{"formula": "AgNiNpO6", "sg": "P-31c, #163", "xc": "r2SCAN+U", "states at Fermi level with spin-orbit coupling [per eV per atom]": 0.37}
{"formula": "AgBi2SbTe4", "sg": "P2/m", "xc": "r2SCAN+rVV10", "states at Fermi level with spin-orbit coupling [per eV per atom]": 0.30}
{"formula": "Sr2FeSnO6", "sg": "P4/mmm, #123", "xc": "r2SCAN+U", "states at Fermi level with spin-orbit coupling [per eV per atom]": 0.07}
{"formula": "HoPtSn", "sg": "P-62m, #189", "xc": "r²SCAN", "states at Fermi level with spin-orbit coupling [per eV per atom]": 0.29}
{"formula": "Ti2Ni-type Hf2Rh", "xc": "r²SCAN", "states at Fermi level with spin-orbit coupling [per eV per atom]": 0.87, "cohesive energy with spin-orbit coupling [eV/atom]": 6.41}
{"formula": "Ba2CaPt2", "sg": "P4/mbm, #127", "xc": "r²SCAN", "states at Fermi level with spin-orbit coupling [per eV per atom]": 0.25}
{"formula": "MgHfAu4", "sg": "C2/m, #12", "xc": "r²SCAN", "states at Fermi level with spin-orbit coupling [per eV per atom]": 0.30}
{"formula": "Ni3Pt7", "sg": "C2/m, #12", "xc": "r²SCAN", "states at Fermi level with spin-orbit coupling [per eV per atom]": 1.03, "cohesive energy with spin-orbit coupling [eV/atom]": 5.06}
{"formula": "Hf2TiAl3", "sg": "P63/mmc", "xc": "r²SCAN", "states at Fermi level with spin-orbit coupling [per eV per atom]": 0.66, "cohesive energy with spin-orbit coupling [eV/atom]": 5.00}
{"formula": "Hf4PN3", "sg": "P6_3/mmc, #194", "xc": "r²SCAN", "states at Fermi level with spin-orbit coupling [per eV per atom]": 0.17, "cohesive energy with spin-orbit coupling [eV/atom]": 6.93}
{"formula": "MgIr6Ga5", "sg": "Cmmm, #65", "xc": "r²SCAN", "states at Fermi level with spin-orbit coupling [per eV per atom]": 0.12}
{"formula": "NaCl-type americium monotelluride", "xc": "r2SCAN+rVV10", "states at Fermi level with spin-orbit coupling [per eV per atom]": 0.33}
{"formula": "Remeika phase Sm3Co4Sn13", "xc": "r²SCAN", "states at Fermi level with spin-orbit coupling [per eV per atom]": 0.36}
{"formula": "TaNbW6", "sg": "Cmmm, #65", "xc": "r²SCAN", "states at Fermi level with spin-orbit coupling [per eV per atom]": 0.34, "cohesive energy with spin-orbit coupling [eV/atom]": 7.50}
{"formula": "Ta2NiSe4S2", "sg": "C2/m, #12", "xc": "r2SCAN+rVV10", "states at Fermi level with spin-orbit coupling [per eV per atom]": 0.17}
{"formula": "Hf4C2SbAs", "sg": "P-6m2", "xc": "r²SCAN", "states at Fermi level with spin-orbit coupling [per eV per atom]": 0.56}
{"formula": "Zr2Ta4In3C3", "sg": "C2/c, #15", "xc": "r²SCAN", "states at Fermi level with spin-orbit coupling [per eV per atom]": 0.27}
{"formula": "Y3Ir2Ge2", "sg": "Pbcm, #57", "xc": "r²SCAN", "states at Fermi level with spin-orbit coupling [per eV per atom]": 0.52}
{"formula": "Ta2WSe6", "sg": "C2/m, #12", "xc": "r2SCAN+rVV10", "states at Fermi level with spin-orbit coupling [per eV per atom]": 0.28}
{"formula": "CaMgPb", "sg": "Pnma, #62", "xc": "r²SCAN", "states at Fermi level with spin-orbit coupling [per eV per atom]": 0.13}
{"formula": "Hf2CuZn16", "sg": "R3m, #160", "xc": "r²SCAN", "states at Fermi level with spin-orbit coupling [per eV per atom]": 0.20, "cohesive energy with spin-orbit coupling [eV/atom]": 2.21}
{"formula": "RhIr2Zn8", "sg": "Immm, #71", "xc": "r²SCAN", "states at Fermi level with spin-orbit coupling [per eV per atom]": 0.28, "cohesive energy with spin-orbit coupling [eV/atom]": 2.98}
{"formula": "HfTiSb", "sg": "P4/nmm, #129", "xc": "r²SCAN", "states at Fermi level with spin-orbit coupling [per eV per atom]": 0.61}
{"formula": "HfMo", "sg": "Imma, #74", "xc": "r²SCAN", "states at Fermi level with spin-orbit coupling [per eV per atom]": 0.83}